Computed values

r2SCAN+rVV10 gives the etch step (*O)(*Si)(*SiCl)SiCl + HCl(g) → (*O)(*SiCl)SiCl2 + *SiH (HCl breaking the Si-Si back bond; O inserted in one of its back bonds) on Si(100)-(2×1), with one Cl on each dimer atom (1.18 nm² cell) a bond length d_Si–Cl in the product for the bond formed in the reaction of 2.03 Å and a bond length d_Si–H in the product for the bond formed in the reaction of 1.47 Å.